KPrCd2S4 (P-3m1), carriers: electrons
functional: a model fitted to full electron-phonon transport (PBEsol, on bands fitted to HSE06's)
maximum n-type power factor (direction-averaged, from a model fitted to full matrix elements): 2.3 μW/(cm K²)

Si11As4 (F-43m, #216), carriers: both
functional: a model fitted to full electron-phonon transport (PBEsol, on bands fitted to HSE06's, with spin-orbit coupling)
maximum n-type power factor (direction-averaged, from a model fitted to full matrix elements): 74 μW/(cm K²)
optimal orientation-averaged p-type S²σ from a model fitted to full e-ph matrix elements: 44 μW/(cm K²)

CuAu-ordered copper aluminum diselenide (P-4m2, #115), carriers: electrons
functional: a model fitted to full electron-phonon transport (PBEsol, on bands fitted to HSE06's, with spin-orbit coupling)
maximum n-type power factor (direction-averaged, from a model fitted to full matrix elements): 9.9 μW/(cm K²)

ZnIn2GeP4 (I-42m, #121), carriers: electrons
functional: a model fitted to full electron-phonon transport (PBEsol, on bands fitted to HSE06's)
maximum n-type power factor (direction-averaged, from a model fitted to full matrix elements): 23 μW/(cm K²)

1T-SnSe2 (P-3m1)
functional: a model fitted to full electron-phonon transport (PBEsol, on bands fitted to HSE06's)
maximum n-type power factor (direction-averaged, from a model fitted to full matrix elements): 14 μW/(cm K²)

3R-WSe2 (R3m), carriers: electrons
functional: a model fitted to full electron-phonon transport (PBEsol, on bands fitted to HSE06's, with spin-orbit coupling)
remark: not converged
maximum n-type power factor (direction-averaged, from a model fitted to full matrix elements): 83 μW/(cm K²)

CuBe2GaS4 (copper beryllium gallium sulfide) (I-4, #82), carriers: electrons
functional: a model fitted to full electron-phonon transport (PBEsol, on bands fitted to HSE06's)
maximum n-type power factor (direction-averaged, from a model fitted to full matrix elements): 8.7 μW/(cm K²)

alpha-PbO2-type SnO2 (Pbcn), carriers: electrons
functional: a model fitted to full electron-phonon transport (PBEsol, on bands fitted to HSE06's)
maximum n-type power factor (direction-averaged, from a model fitted to full matrix elements): 4.5 μW/(cm K²)

GeSi4S6 (F-43m), carriers: both
functional: a model fitted to full electron-phonon transport (PBEsol, on bands fitted to HSE06's)
maximum n-type power factor (direction-averaged, from a model fitted to full matrix elements): 6.1 μW/(cm K²)

ScGa3O6 (scandium gallium oxide) (R3, #146), carriers: electrons
functional: a model fitted to full electron-phonon transport (PBEsol, on bands fitted to HSE06's)
maximum n-type power factor (direction-averaged, from a model fitted to full matrix elements): 5.6 μW/(cm K²)

indium monoselenide (R3m, #160)
functional: a model fitted to full electron-phonon transport (PBEsol, on bands fitted to HSE06's, with spin-orbit coupling)
remark: not converged
maximum n-type power factor (direction-averaged, from a model fitted to full matrix elements): 10 μW/(cm K²)

KRhTe2 (R-3m), carriers: electrons
functional: a model fitted to full electron-phonon transport (PBEsol, on bands fitted to HSE06's, with spin-orbit coupling)
maximum n-type power factor (direction-averaged, from a model fitted to full matrix elements): 64 μW/(cm K²)

InGa3O6 (R3), carriers: electrons
functional: a model fitted to full electron-phonon transport (PBEsol, on bands fitted to HSE06's)
maximum n-type power factor (direction-averaged, from a model fitted to full matrix elements): 4.9 μW/(cm K²)

GeSi4O2S4 (I-4m2, #119), carriers: both
functional: a model fitted to full electron-phonon transport (PBEsol, on bands fitted to HSE06's)
maximum n-type power factor (direction-averaged, from a model fitted to full matrix elements): 6.9 μW/(cm K²)
optimal orientation-averaged p-type S²σ from a model fitted to full e-ph matrix elements: 5.5 μW/(cm K²)

NaHoSe2 (sodium holmium selenide) (R-3m, #166), carriers: electrons
functional: a model fitted to full electron-phonon transport (PBEsol, on bands fitted to HSE06's)
maximum n-type power factor (direction-averaged, from a model fitted to full matrix elements): 11 μW/(cm K²)

Ca3Mg2Cu2As4 (P-3m1), carriers: electrons
functional: a model fitted to full electron-phonon transport (PBEsol, on bands fitted to HSE06's)
maximum n-type power factor (direction-averaged, from a model fitted to full matrix elements): 22 μW/(cm K²)

CuAlTe2 (P-4m2), carriers: electrons
functional: a model fitted to full electron-phonon transport (PBEsol, on bands fitted to HSE06's, with spin-orbit coupling)
maximum n-type power factor (direction-averaged, from a model fitted to full matrix elements): 31 μW/(cm K²)

TlPrTe2 (thallium praseodymium telluride) (R-3m, #166), carriers: electrons
functional: a model fitted to full electron-phonon transport (PBEsol, on bands fitted to HSE06's)
maximum n-type power factor (direction-averaged, from a model fitted to full matrix elements): 18 μW/(cm K²)

As2Te2S (R-3m, #166)
functional: a model fitted to full electron-phonon transport (PBEsol, on bands fitted to HSE06's, with spin-orbit coupling)
maximum n-type power factor (direction-averaged, from a model fitted to full matrix elements): 10 μW/(cm K²)

copper aluminum disulfide (Pna2_1, #33), carriers: electrons
functional: a model fitted to full electron-phonon transport (PBEsol, on bands fitted to HSE06's)
maximum n-type power factor (direction-averaged, from a model fitted to full matrix elements): 8.1 μW/(cm K²)

Ge5S6 (F-43m, #216), carriers: both
functional: a model fitted to full electron-phonon transport (PBEsol, on bands fitted to HSE06's)
maximum n-type power factor (direction-averaged, from a model fitted to full matrix elements): 4.9 μW/(cm K²)

ZnAl2SnAs4 (I-42m), carriers: electrons
functional: a model fitted to full electron-phonon transport (PBEsol, on bands fitted to HSE06's, with spin-orbit coupling)
maximum n-type power factor (direction-averaged, from a model fitted to full matrix elements): 37 μW/(cm K²)

zinc-blende aluminum phosphide (F-43m, #216)
functional: a model fitted to full electron-phonon transport (PBEsol, on bands fitted to HSE06's)
remark: not converged
maximum n-type power factor (direction-averaged, from a model fitted to full matrix elements): 38 μW/(cm K²)

molybdenite (molybdenum disulfide) (P6_3/mmc, #194), carriers: electrons
functional: a model fitted to full electron-phonon transport (PBEsol, on bands fitted to HSE06's, with spin-orbit coupling)
maximum n-type power factor (direction-averaged, from a model fitted to full matrix elements): 53 μW/(cm K²)

Pr(SH)2Br (P2_1/m, #11)
functional: a model fitted to full electron-phonon transport (PBEsol, on bands fitted to HSE06's)
remark: not converged
maximum n-type power factor (direction-averaged, from a model fitted to full matrix elements): 2.8 μW/(cm K²)

TmBiO3 (thulium bismuth oxide) (R3c, #161)
functional: a model fitted to full electron-phonon transport (PBEsol, on bands fitted to HSE06's)
maximum n-type power factor (direction-averaged, from a model fitted to full matrix elements): 5.5 μW/(cm K²)

K2Ge2O3 (R-3m, #166), carriers: both
functional: a model fitted to full electron-phonon transport (PBEsol, on bands fitted to HSE06's, with spin-orbit coupling)
maximum n-type power factor (direction-averaged, from a model fitted to full matrix elements): 3.9 μW/(cm K²)

MgZnGeO4 (Imma), carriers: electrons
functional: a model fitted to full electron-phonon transport (PBEsol, on bands fitted to HSE06's)
maximum n-type power factor (direction-averaged, from a model fitted to full matrix elements): 4.1 μW/(cm K²)

BePtS2 (beryllium platinum sulfide) (P4_2/mmc, #131), carriers: both
functional: a model fitted to full electron-phonon transport (PBEsol, on bands fitted to HSE06's, with spin-orbit coupling)
maximum n-type power factor (direction-averaged, from a model fitted to full matrix elements): 52 μW/(cm K²)
optimal orientation-averaged p-type S²σ from a model fitted to full e-ph matrix elements: 29 μW/(cm K²)

PrBiO3 (praseodymium bismuth oxide) (R3c, #161)
functional: a model fitted to full electron-phonon transport (PBEsol, on bands fitted to HSE06's)
maximum n-type power factor (direction-averaged, from a model fitted to full matrix elements): 6.3 μW/(cm K²)

3C-silicon carbide (F-43m, #216), carriers: electrons
functional: a model fitted to full electron-phonon transport (PBEsol, on bands fitted to HSE06's)
maximum n-type power factor (direction-averaged, from a model fitted to full matrix elements): 130 μW/(cm K²)

AgZn2GaSe4 (I-42m), carriers: electrons
functional: a model fitted to full electron-phonon transport (PBEsol, on bands fitted to HSE06's)
maximum n-type power factor (direction-averaged, from a model fitted to full matrix elements): 7.1 μW/(cm K²)